DFT results

rhombohedral LaYSbAs in R3m, no. 160
functional: optB88-vdW
formation energy: -1.44 eV atom⁻¹

InCr5S8 in C2/m
functional: MACE-MPA-0 (machine-learned potential)
V/N: 19.2 A^3/atom